Computed values

We ran HSE06 ΔSCF on r2SCAN+rVV10 geometries on a surface Hf atom (bonded to 7 O; 1.6 Å below the adsorbate-free surface's top heavy atom) beside intact adsorbed CO on hydroxylated m-HfO$_{2}$(-111) slab with 2.3 singly coordinated and 2.3 bridge-bonded OH groups per nm² of surface (adsorption density 0.76 nm⁻²) (remark: its lab check passed, but had no case like this; its calibration, in a metal, may not carry over; less sure for a transition metal in a compound) and found that its Hf 4f7/2 BE (vs. E$_{vac}$ of the adsorbate-free surface, one-point calibration to experiment) is 21.65 eV. When a Hf atom (in HfI4; bonded to 4 I, and to O of the surface) of reacted HfI4 (inserted into a surface Si-O bond) on dried amorphous SiO2, with strained, exposed Si and 1.4 free OH per nm² (coverage 0.69 per nm²) is calculated with HSE06 ΔSCF on r2SCAN+rVV10 geometries (remark: its lab check passed, but had no case like this; one small patch, and a learned potential made the glass; the surface is metastable, as it has a lower form; its calibration, in a metal, may not carry over; other products may be lower; less sure for a transition metal in a compound), the Hf 4f7/2 BE (vs. E$_{vac}$ of the adsorbate-free surface, one-point calibration to experiment) is 22.77 eV.